{"compound": "InGaZnO4 with an amorphous structure", "system": "O atom (bonded to 1 In and 2 Ga; 3.15 Å from the defect) at an O vacancy (charge 0; the missing O was bonded to 2 Ga and 1 Zn; nearest metals Ga at 1.6 Å, Ga at 1.6 Å, Zn at 2.0 Å, Zn at 3.8 Å and In at 3.8 Å)", "method": "LAK on r2SCAN geometries", "remark": "such values missed their lab check; a learned potential made the glass", "¹⁷O QCC (C_Q) [MHz]": 5.43}
{"compound": "one K atom on substrate-free monolayer 1H-MoSe2 with an isolated O_Se point defect in the top Se sublayer", "system": "landing site when arriving from above", "method": "r2SCAN+rVV10", "remark": "this method missed its lab check", "height above the mid-plane of the sheet [Å]": 3.55}